PBE gives rhombohedral palladium hafnium oxide (PdHfO3) (R-3) a lattice constant a of 5.490 Å, a lattice constant c of 14.78 Å and a density of 8.595 g/cm³.